DFT results

compound & symmetry & system & theory & result \\
\hline
delafossite AgAlO2 & R-3m & - & GGA-PBEsol & elastic tensor component C$_{33}$ 498.9 GPa; elastic tensor component C$_{44}$ 19.97 GPa; Poisson's ratio from the Hill-averaged bulk and shear moduli 0.334 \\
Ba2Sc2O5 & P4/mmm & - & r²SCAN & elastic tensor component C$_{33}$ 163.3 GPa; elastic tensor component C$_{44}$ 53.68 GPa; Poisson's ratio from the Hill-averaged bulk and shear moduli 0.312 \\
rhombohedral Ga$_{6}$C$_{3}$N$_{2}$ & #166 & - & r²SCAN & elastic tensor component C$_{33}$ 293.0 GPa; elastic tensor component C$_{44}$ 87.54 GPa; Poisson's ratio from the Hill-averaged bulk and shear moduli 0.238; longitudinal wave velocity of the polycrystalline aggregate 6.933 km/s; transverse sound velocity v$_{t}$ of the polycrystalline aggregate 4.065 km/s; elastic Debye temperature θ$_{D}$ 584.4 K \\
tetragonal ordered NbW$_{0.2}$Mo$_{0.8}$ & #123 & - & HSE & elastic tensor component C$_{33}$ 414.4 GPa; elastic tensor component C$_{44}$ 49.77 GPa; Poisson's ratio from the Hill-averaged bulk and shear moduli 0.360; longitudinal wave velocity of the polycrystalline aggregate 5.709 km/s; transverse sound velocity v$_{t}$ of the polycrystalline aggregate 2.669 km/s; elastic Debye temperature θ$_{D}$ 351.5 K \\
rhombohedral PtAg$_{4}$ & #166 & - & r²SCAN & elastic tensor component C$_{33}$ 194.0 GPa; elastic tensor component C$_{44}$ 26.88 GPa; Poisson's ratio from the Hill-averaged bulk and shear moduli 0.371; longitudinal wave velocity of the polycrystalline aggregate 3.797 km/s; transverse sound velocity v$_{t}$ of the polycrystalline aggregate 1.721 km/s; elastic Debye temperature θ$_{D}$ 226.2 K \\
tetragonal CdPdSr$_{2}$ & #123 & - & vdW-DF2 & elastic tensor component C$_{33}$ 44.16 GPa; elastic tensor component C$_{44}$ 13.30 GPa; Poisson's ratio from the Hill-averaged bulk and shear moduli 0.293; longitudinal wave velocity of the polycrystalline aggregate 3.073 km/s; transverse sound velocity v$_{t}$ of the polycrystalline aggregate 1.663 km/s; elastic Debye temperature θ$_{D}$ 175.2 K \\
Sr2AuO2I & R-3m & - & GGA-PBEsol & elastic tensor component C$_{33}$ 81.35 GPa; elastic tensor component C$_{44}$ 13.80 GPa; Poisson's ratio from the Hill-averaged bulk and shear moduli 0.339; longitudinal wave velocity of the polycrystalline aggregate 3.466 km/s; transverse sound velocity v$_{t}$ of the polycrystalline aggregate 1.710 km/s; elastic Debye temperature θ$_{D}$ 197.4 K \\
hexagonal NbNaS$_{2}$ & #187 & - & HSE & elastic tensor component C$_{33}$ 159.9 GPa; elastic tensor component C$_{44}$ 31.27 GPa; Poisson's ratio from the Hill-averaged bulk and shear moduli 0.260; longitudinal wave velocity of the polycrystalline aggregate 5.953 km/s; transverse sound velocity v$_{t}$ of the polycrystalline aggregate 3.391 km/s; elastic Debye temperature θ$_{D}$ 430.2 K \\
BaNi3Si & P4/nmm & - & GGA-PBEsol & elastic tensor component C$_{33}$ 160.3 GPa; elastic tensor component C$_{44}$ 49.54 GPa; Poisson's ratio from the Hill-averaged bulk and shear moduli 0.344; longitudinal wave velocity of the polycrystalline aggregate 4.542 km/s; transverse sound velocity v$_{t}$ of the polycrystalline aggregate 2.212 km/s; elastic Debye temperature θ$_{D}$ 290.6 K \\
rhombohedral Sr$_{2}$NI & #166 & - & r²SCAN & elastic tensor component C$_{33}$ 84.47 GPa; elastic tensor component C$_{44}$ 25.59 GPa; Poisson's ratio from the Hill-averaged bulk and shear moduli 0.246; longitudinal wave velocity of the polycrystalline aggregate 4.147 km/s; transverse sound velocity v$_{t}$ of the polycrystalline aggregate 2.406 km/s; elastic Debye temperature θ$_{D}$ 264.9 K \\
hexagonal YRbO$_{2}$ & #194 & under an applied pressure of 10 GPa & GGA-PBEsol & elastic tensor component C$_{33}$ 209.8 GPa; elastic tensor component C$_{44}$ 49.86 GPa; Poisson's ratio from the Hill-averaged bulk and shear moduli 0.293; longitudinal wave velocity of the polycrystalline aggregate 6.181 km/s; transverse sound velocity v$_{t}$ of the polycrystalline aggregate 3.342 km/s; elastic Debye temperature θ$_{D}$ 448.3 K \\
trigonal Zr$_{3}$Se$_{2}$Te$_{4}$ & #164 & - & rVV10 & elastic tensor component C$_{33}$ 43.37 GPa; elastic tensor component C$_{44}$ 13.46 GPa; Poisson's ratio from the Hill-averaged bulk and shear moduli 0.236 \\
trigonal SnCuNi$_{3}$Ca$_{2}$Si & #156 & keeping the Ca$_{2}$Ni$_{3}$CuSiGe lattice & r²SCAN & elastic tensor component C$_{33}$ 111.0 GPa; elastic tensor component C$_{44}$ 23.54 GPa; Poisson's ratio from the Hill-averaged bulk and shear moduli 0.304; longitudinal wave velocity of the polycrystalline aggregate 5.116 km/s; transverse sound velocity v$_{t}$ of the polycrystalline aggregate 2.715 km/s; elastic Debye temperature θ$_{D}$ 349.0 K \\
rhombohedral InMg$_{2}$SbO$_{6}$ & #146 & - & optPBE-vdW & elastic tensor component C$_{33}$ 239.4 GPa; elastic tensor component C$_{44}$ 74.96 GPa; Poisson's ratio from the Hill-averaged bulk and shear moduli 0.275; longitudinal wave velocity of the polycrystalline aggregate 6.797 km/s; transverse sound velocity v$_{t}$ of the polycrystalline aggregate 3.787 km/s; elastic Debye temperature θ$_{D}$ 554.0 K \\
tetragonal AgNb$_{4}$ & #87 & - & r²SCAN & elastic tensor component C$_{33}$ 227.7 GPa; elastic tensor component C$_{44}$ 50.24 GPa; Poisson's ratio from the Hill-averaged bulk and shear moduli 0.355; longitudinal wave velocity of the polycrystalline aggregate 5.059 km/s; transverse sound velocity v$_{t}$ of the polycrystalline aggregate 2.399 km/s; elastic Debye temperature θ$_{D}$ 306.2 K \\
Cs2AlH5 & P4/mmm & - & GGA-PBEsol & elastic tensor component C$_{33}$ 53.28 GPa; elastic tensor component C$_{44}$ 20.82 GPa; Poisson's ratio from the Hill-averaged bulk and shear moduli 0.188; longitudinal wave velocity of the polycrystalline aggregate 3.528 km/s; transverse sound velocity v$_{t}$ of the polycrystalline aggregate 2.188 km/s; elastic Debye temperature θ$_{D}$ 269.6 K \\
rhombohedral PdBa$_{2}$Se & #166 & - & HSE & elastic tensor component C$_{33}$ 57.17 GPa; elastic tensor component C$_{44}$ 21.40 GPa; Poisson's ratio from the Hill-averaged bulk and shear moduli 0.287; longitudinal wave velocity of the polycrystalline aggregate 3.331 km/s; transverse sound velocity v$_{t}$ of the polycrystalline aggregate 1.819 km/s; elastic Debye temperature θ$_{D}$ 183.1 K \\
trigonal Hg$_{2}$PbTe$_{3}$ & #164 & - & GGA-PBEsol & elastic tensor component C$_{33}$ 71.67 GPa; elastic tensor component C$_{44}$ 23.03 GPa; Poisson's ratio from the Hill-averaged bulk and shear moduli 0.344; longitudinal wave velocity of the polycrystalline aggregate 2.870 km/s; transverse sound velocity v$_{t}$ of the polycrystalline aggregate 1.399 km/s; elastic Debye temperature θ$_{D}$ 152.4 K \\
trigonal AlAgBaF$_{6}$ & #149 & - & GGA-PBEsol & elastic tensor component C$_{33}$ 57.51 GPa; elastic tensor component C$_{44}$ 25.85 GPa; median photon energy of the optical transitions 12.90 eV; Poisson's ratio from the Hill-averaged bulk and shear moduli 0.381; longitudinal wave velocity of the polycrystalline aggregate 4.178 km/s; transverse sound velocity v$_{t}$ of the polycrystalline aggregate 1.831 km/s \\
rhombohedral Pb$_{3}$MgS$_{3}$Se & #160 & - & GGA-PBEsol & elastic tensor component C$_{33}$ 96.05 GPa; elastic tensor component C$_{44}$ 45.60 GPa; median photon energy of the optical transitions 3.117 eV; Poisson's ratio from the Hill-averaged bulk and shear moduli 0.288; longitudinal wave velocity of the polycrystalline aggregate 3.827 km/s; transverse sound velocity v$_{t}$ of the polycrystalline aggregate 2.089 km/s \\
CsNa2P & R-3m & - & GGA-PBEsol & elastic tensor component C$_{33}$ 17.57 GPa; elastic tensor component C$_{44}$ 5.46 GPa; Poisson's ratio from the Hill-averaged bulk and shear moduli 0.213; longitudinal wave velocity of the polycrystalline aggregate 3.161 km/s; transverse sound velocity v$_{t}$ of the polycrystalline aggregate 1.908 km/s; elastic Debye temperature θ$_{D}$ 198.8 K \\
GaCr$_{2}$C MAX phase & #194 & - & GGA-PBEsol & elastic tensor component C$_{33}$ 370.5 GPa; elastic tensor component C$_{44}$ 146.1 GPa; Poisson's ratio from the Hill-averaged bulk and shear moduli 0.235; longitudinal wave velocity of the polycrystalline aggregate 7.250 km/s; transverse sound velocity v$_{t}$ of the polycrystalline aggregate 4.267 km/s; elastic Debye temperature θ$_{D}$ 638.0 K \\
trigonal Al$_{2}$Rh$_{2}$Si & #164 & - & r²SCAN & elastic tensor component C$_{33}$ 302.0 GPa; elastic tensor component C$_{44}$ 93.82 GPa; Poisson's ratio from the Hill-averaged bulk and shear moduli 0.311; longitudinal wave velocity of the polycrystalline aggregate 6.654 km/s; transverse sound velocity v$_{t}$ of the polycrystalline aggregate 3.483 km/s; elastic Debye temperature θ$_{D}$ 472.7 K \\
PdAu6Ga & I4/mmm & - & GGA-PBEsol & elastic tensor component C$_{33}$ 183.6 GPa; elastic tensor component C$_{44}$ 37.06 GPa; Poisson's ratio from the Hill-averaged bulk and shear moduli 0.414; longitudinal wave velocity of the polycrystalline aggregate 3.483 km/s; transverse sound velocity v$_{t}$ of the polycrystalline aggregate 1.332 km/s; elastic Debye temperature θ$_{D}$ 176.8 K \\